Simulation summary

Crystal	Space group	Theory	Permittivity at 633 nm (ε1)	Permittivity at 633 nm (ε2)
CaIrGe<sub>2</sub>	Cmcm	r2SCAN	-4.0	12
Tm<sub>5</sub>Ir<sub>3</sub>	P6<sub>3</sub>/mcm	r2SCAN	-4.5	25
La2RhZn4Ga3	P-4m2	r2SCAN	-6.5	21
Sr<sub>2</sub>Zn<sub>4</sub>AlSn<sub>3</sub>	P-4m2	r2SCAN	11	25
Pt3Zn3Ga	R-3m	r2SCAN	-12	11
CaMgZn	P-62m	r2SCAN	-10	13
V<sub>2</sub>AlN	P6<sub>3</sub>/mmc	r2SCAN	4.6	20
Ca4YTe5	I4/mmm	r²SCAN+rVV10	5.1	0.37
Mg<sub>3</sub>CuSn	Pmma	r2SCAN	-25	25
Sr<sub>2</sub>Zn<sub>15</sub>In<sub>2</sub>	R-3m	r2SCAN	-19	40
Y2Se5	Cmcm	r²SCAN+rVV10	-3.8	2.1
ScHfNb	P4/nmm	r2SCAN	-4.4	15
HfZr3BN3	Pm-3m	r2SCAN	-3.0	12
YSc<sub>2</sub>ZrS<sub>4</sub>	P2/m	r2SCAN	-8.9	3.0
L12 HfPt<sub>3</sub>	-	r2SCAN	12	47
Tl2CdMoF6	Fm-3m	r²SCAN+U	-0.20	2.1
SrRhSb	P2<sub>1</sub>/c	r²SCAN+rVV10	0.65	16
Hf<sub>4</sub>C<sub>3</sub>	R-3m	r2SCAN	6.3	15
Ag3Se2	C2/m	r2SCAN	5.5	7.0
Sr<sub>3</sub>Ni<sub>2</sub>In<sub>3</sub>	C2/m	r2SCAN	-4.5	12
CeTe	Fm-3m	r²SCAN+rVV10	-2.1	3.4
Sc<sub>2</sub>MnCuC	P4/mmm	r2SCAN	2.8	11
LaRhIr	Imma	r2SCAN	-12	27
Co<sub>2</sub>Pt<sub>3</sub>Cu	P4/mmm	r2SCAN	-11	26